Calculated properties

1. Cs$_{2}$HfO$_{3}$ (Cmcm): HSE06 theoretical E$_{g}$ 5.43 eV
2. Mg$_{3}$RuO$_{4}$ (I$\bar{4}$3m): r2SCAN shear modulus μ 107 GPa, Young's modulus 269 GPa